Compound & Symmetry & Case & Method & B0 [GPa] \\
\hline
Zn4SeSTe2 & Ama2 & - & PET-OMat-S (machine-learned potential) & 51 \\
rhombohedral Ta2GaC & R-3m & - & DFT-r2SCAN & 196 \\
orthorhombic Zr2TaGe6 & C222 & - & MACE-MPA-0 (machine-learned potential) & 142 \\
monoclinic Ti5Pt & C2/m & on the lattice of V5Pt & PET-OMat-S (machine-learned potential) & 251 \\
monoclinic LuInCl6 & C2/c & - & MACE-MPA-0+D3(BJ) (machine-learned potential) & 11 \\
SnPtS4 & Imma & - & PET-OMat-S (machine-learned potential) & 44 \\
trigonal Cu2Ga2Sn & P-3m1 & - & PET-OMat-S (machine-learned potential) & 67 \\
Au3Cu & P63/mmc & - & DFT-PBEsol & 172 \\